Calculated properties

[r2SCAN meta-GGA] GaAl3P4 [P-43m], Zn_Ga defect, ordered phase of the alloy: distance from the Zn atom to its nearest neighbour, P (charge -1) = 2.37 Å, displacement of the Zn atom from the lattice site (charge -1) = 0.00 Å